Calculated properties

Task: estimate the r2SCAN result for β-tellurium trioxide (strained +6.75% in shear between [1-100] and [11-20]).
Answer: E(ε) − E(0) 20.57 meV atom⁻¹ and stress in shear 8.446 GPa